Computed values

Formula & System & Method & Remark & Result \\
\hline
Ga2O3 in the amorphous phase & O atom (neighbours Ga at 1.87 Å (which has 4 O), Ga at 1.92 Å (4 O), Ga at 2.07 Å (5 O); 2.29 Å from the defect) at an O vacancy (charge +1; the missing O was bonded to 3 Ga; nearest metals Ga at 1.7 Å, Ga at 2.0 Å, Ga at 2.3 Å, Ga at 3.1 Å and Ga at 3.2 Å) & HSE06 on r2SCAN geometries & not checked against measurements; a learned potential made the glass; this form is never the stable one in HSE06 & isotropic ¹⁷O hyperfine coupling -68.6 MHz; principal ¹⁷O hyperfine value (smallest in size) -61.9 MHz; principal ¹⁷O hyperfine value (middle in size) -62.1 MHz; principal ¹⁷O hyperfine value (largest in size) -82.0 MHz \\
hydroxylated α-cristobalite SiO2(101) (single silanols, 4.9 OH/nm²) & surface O atom (bonded to Si, and to Si of the adsorbate; 0.4 Å below the adsorbate-free surface's top heavy atom) beside the adsorbed product of the step O-SiCl3* + NH3 → O-SiCl2(NH2)* + HCl (earlier: SiCl4 binds at O-H and loses Cl as HCl), adsorbate coverage of 0.61 per nm² & r2SCAN+rVV10 & the product may have lower forms & bond length O-Si 1.62 Å; bond length O-Si (to the adsorbate) 1.60 Å \\
a-InGaZnO4 at a low density of 5.53 g/cm³ & In atom (neighbours O at 2.08, 2.10 and 2.24 Å; H at 1.68 Å; nearest metal In at 3.37 Å; 1.68 Å from the defect) at an O vacancy holding one H (charge 0; as H on metal; the missing O was bonded to 2 In and 1 Zn; nearest metals In at 1.9 Å, In at 2.3 Å, Zn at 2.4 Å, In at 3.2 Å and Zn at 3.3 Å) & DFT (r2SCAN) & a learned potential made the glass; this form is never the stable one in HSE06 & net s spin on the atom (in its PAW sphere) -0.006 electrons; net p spin on the atom (in its PAW sphere) 0.001 electrons; net d spin on the atom (in its PAW sphere) 0.006 electrons \\
surface-hydroxylated m-HfO2(-111) (2.3 OH_t and 2.3 OH_br per nm²) & F atom (bonded to C; one of 3 alike) of intact adsorbed CF3COOH, adsorbate coverage of 0.76 per nm² & HSE06 ΔSCF on r2SCAN+rVV10 geometries & not checked against measurements; at best metastable, as a reacted form is lower; a bond of the surface opens & core-level F 1s binding-energy shift (relative to F bonded to C in gaseous CF3COOH) -1.93 eV \\
wurtzite GaN & complex of a fluorine interstitial defect and a phosphorus substitutional on nitrogen, charge 0, spin 1/2, about Cs symmetry, nucleus: Ga with 4 N at 1.96 to 2.01 Å and 1 F at 2.08 Å, 3.75 Å from the atom with the most spin, mean of 2 alike & PBEsol on HSE06 geometries & this charge is never the stable one & quadrupole coupling eQVzz/h of ⁶⁹Ga -5.25 MHz; net spin on the atom (in its Voronoi cell) 0.000 electrons \\
one Cr atom on free-standing single-layer h-BN with an SW (55-77) defect & - & HSE06+rVV10 on r2SCAN+rVV10 geometries & the same calculation in r2SCAN+rVV10 missed its lab check; the atom heals the defect; the highest hop lies on one face, not in the crossing & energy relative to the free atom (at the transition state for passing through) 0.34 eV; energy relative to an adatom on the pristine sheet (at the transition state for passing through) 0.53 eV \\
CH3N(CH3)CH2CN(CH3)CH3(a) → CH3N(CH2)CH2CN(CH3)CH3(a) + H(a) on the Ni(111) facet & - & harmonic transition-state theory on rev-vdW-DF2 & this method missed its lab check on barriers & log10 of the forward rate constant in s⁻¹ (200 °C) 6.4; log10 of the forward rate constant in s⁻¹ (300 °C) 7.5; log10 of the forward rate constant in s⁻¹ (400 °C) 8.3; log10 of the backward rate constant in s⁻¹ (300 °C, per site at unit coverages) 5.6 \\
gaseous PdO2 & name: palladium dioxide & r2SCAN-D4//ωB97X-D3(BJ) & not checked against measurements; a ground state's spin is unsure; not a one-electron transition, so may not be a spectrum's first strong band & vertical electron affinity 2.97 eV \\
clean Al(110) surface after uptake of 6.7 N atoms/nm² & reaction N(g) → N(surface), in-plane supercell area: 0.90 nm2 & RPBE//r2SCAN+rVV10 & r2SCAN+rVV10 missed its lab check; a rebuilt layer, which a real surface needn't reach & mean reaction energy (from zero up to this coverage) -6.24 eV \\
zinc-blende Si0.5Ge0.5 & interstitial germanium, an ordered alloy, charge +1, spin 1/2, about Cs symmetry, nucleus: Si with 4 Ge at 2.40 to 2.41 Å, 4.62 Å from the atom with the most spin & hybrid DFT (HSE06) & this charge is never the stable one & net spin on the atom (in its Voronoi cell) 0.034 electrons; net s spin on the atom (in its PAW sphere) 0.008 electrons; net p spin on the atom (in its PAW sphere) 0.011 electrons \\
amorphous SiO_x network with stoichiometry x = 1.5 (represented by Si44O66) & reaction Si-Si + NH3 → Si-NH2 + H-Si of one molecule with one Si-Si bond, at one 2.34 Å bond picked as typical, with the attacked Si bonded to 2 O and 2 Si, and the leaving Si to 4 Si at angles of 96°, 97° and 104° to the bond & PBE0-D3(BJ) on r2SCAN+rVV10 geometries & the same calculation in r2SCAN+rVV10 missed its lab check on reaction energies; the glass is a bond-switching model & reaction energy (from the free gas and the empty glass, negative if favourable) 0.63 eV \\
gas-phase dissociation Co(NH2)(chd) → Co(NH2) + chd & chd: 1,3-cyclohexadiene & PBE0-D3(BJ)//ωB97X-D3(BJ) & not checked against measurements; a ground state's spin is unsure & bond dissociation energy at 0 K 1.92 eV \\